First-principles data

Crystal & Space group & Method & Electronic density of states near the Fermi level (within about 0.4 eV) [states/eV per atom] & Near-E$_{F}$ spin polarization [%] & Maximum local spin moment [μB] \\
\hline
MoIrCo2 & Amm2 & r2SCAN & 0.654 & -3.30 & 1.319 \\